PET-OMat-S (machine-learned potential) gives the point defect Ru_Ir (13-fold site) in Ir6Ti2B (space group P4/mmm) (1 in 24) an energy of substitution of 0.30 eV.

N12 gives the point defect Cd_In in Ga5InBAs7 (space group R3m) (1 in 4) (remark: doubtful: it includes the strain energy of another functional's geometry) an energy of substitution of 0.54 eV.

rev-vdW-DF2 gives the point defect Au_Cu (6-fold site) in Cu3Ni3S8 (space group R-3m) (1 in 6) (remark: doubtful: it includes the strain energy of another functional's geometry) an energy of substitution of 0.69 eV.

r2SCAN+rVV10 gives the point defect Ti_In in AlGaInN3 (space group P63mc) (1 in 8) (remark: doubtful) an energy of substitution of -2.70 eV.

SevenNet-0 (machine-learned potential) predicts that the point defect N_O (4-fold site) in Ti3O4 (space group I4/mmm) (1 in 20) has an energy of substitution of 2.37 eV.

PBEsol gives the point defect Al_B in Nb5BSi3 (space group P63/mcm) (1 in 4) an energy of substitution of 2.41 eV.

r2SCAN+SOC predicts that As substituting for Ge (4-fold site) in ZrCuGe2 (space group P4/nmm) (1 in 16) (remark: doubtful: it includes the strain energy of another functional's geometry) has an energy of substitution of -0.71 eV.

HSE06 predicts that Ta substituting for Sc (15-fold site) in Sc2Ni12P7 (space group P-6) (1 in 4) has an energy of substitution of 1.79 eV.

SevenNet-0 (machine-learned potential) gives the point defect Fe_Cu (next to 10 Cu and 2 In) in InCu7 (space group Fm-3m) (1 in 28) an energy of substitution of 0.78 eV.

LDA gives Cd substituting for Li in Li2SrSnSe4 (space group I-42m) (1 in 8) (remark: doubtful: it includes the strain energy of another functional's geometry) an energy of substitution of 2.47 eV.

PBEsol predicts that the point defect Bi_Zn in defect chalcopyrite Ga2ZnSe4 (1 in 5) has an energy of substitution of 2.70 eV.

PET-MAD-S 1.6 (machine-learned potential) predicts that the point defect Se_Po in CuRa2PoO6 (space group Fm-3m) (1 in 4) has an energy of substitution of -0.34 eV.